ordered In0.25Ga0.75P (space group R3m) / DFT (PBE) / a-axis length 3.971 Å / unit cell dimension c 39.04 Å / crystallographic density Dx 4.185 g/cm3 / ⟨dNN⟩ 2.401 Å / smallest first-neighbour distance of phosphorus 2.373 Å / d_max from P to its first coordination shell 2.570 Å
strontium hafnium ruthenium oxide Sr2HfRuO6 (space group C2/m) / DFT (r2SCAN) / a-axis length 9.799 Å / b-axis lattice constant 5.652 Å / unit cell dimension c 5.703 Å / crystallographic density Dx 7.109 g/cm3 / ⟨dNN⟩ 2.111 Å / ∠(a, c) of the conventional cell 125.5 °